First-principles data

Compound; Symmetry; Functional; Near-Fermi-level density of states (DOS, window half-width ≈ 0.4 eV) [states/eV per atom]
Ta3Zn; Pm-3n; MS-B86bl; 1.210